DFT results

When orthorhombic BaScCuTe$_3$ in Cmcm, #63 is calculated with PET-OMAD-S (machine-learned potential), the K$_0$ is 41 GPa. When orthorhombic ZrCu$_2$Ni$_2$Ga in Imm2, #44 is calculated with PET-OMat-S (machine-learned potential), the K$_0$ is 147 GPa.